Calculated properties

[r2SCAN] SrRuO4F (space group C2/m), 99Ru Mössbauer spectrum: Ru isomer shift δ (vs. Ru metal) = 0.73 mm/s, e²qQ for Ru = 0.89 mm/s, electric field gradient Vzz at Ru = 11.5 ×10²¹ V/m², Ru-site field-gradient asymmetry parameter = 0.21
[r2SCAN] NaMg2RuH7 (space group P63/mmc), 99Ru Mössbauer spectrum: Ru isomer shift δ (vs. Ru metal) = -0.12 mm/s, e²qQ for Ru = 0.07 mm/s, electric field gradient Vzz at Ru = 0.96 ×10²¹ V/m², Ru-site field-gradient asymmetry parameter = 0.00
[r2SCAN] Ti2WRu (space group P4/mmm), 99Ru Mössbauer spectrum: Ru isomer shift δ (vs. Ru metal) = 0.02 mm/s, e²qQ for Ru = -0.22 mm/s, electric field gradient Vzz at Ru = -2.87 ×10²¹ V/m², Ru-site field-gradient asymmetry parameter = 0.00
[r2SCAN] Cr3RuN (space group Pm-3m), 99Ru Mössbauer spectrum: Ru isomer shift δ (vs. Ru metal) = -0.13 mm/s, e²qQ for Ru = -0.06 mm/s, electric field gradient Vzz at Ru = -0.78 ×10²¹ V/m², Ru-site field-gradient asymmetry parameter = 0.00
[r2SCAN] AcURu2 (space group R-3m), 99Ru Mössbauer spectrum: Ru isomer shift δ (vs. Ru metal) = -0.05 mm/s, e²qQ for Ru = -0.60 mm/s, electric field gradient Vzz at Ru = -7.75 ×10²¹ V/m², Ru-site field-gradient asymmetry parameter = 0.00
[r2SCAN] NbNiRu2 (space group P4/mmm), 99Ru Mössbauer spectrum: Ru isomer shift δ (vs. Ru metal) = 0.03 mm/s, e²qQ for Ru = 0.18 mm/s, electric field gradient Vzz at Ru = 2.30 ×10²¹ V/m², Ru-site field-gradient asymmetry parameter = 1
[r2SCAN] ScRu2GaC (space group Cmcm), 99Ru Mössbauer spectrum: Ru isomer shift δ (vs. Ru metal) = -0.23 mm/s, e²qQ for Ru = -0.48 mm/s, electric field gradient Vzz at Ru = -6.22 ×10²¹ V/m², Ru-site field-gradient asymmetry parameter = 0.53
[r2SCAN] La4RuGa (space group C2/c), 99Ru Mössbauer spectrum: Ru isomer shift δ (vs. Ru metal) = 0.14 mm/s, e²qQ for Ru = 1.16 mm/s, electric field gradient Vzz at Ru = 14.9 ×10²¹ V/m², Ru-site field-gradient asymmetry parameter = 0.13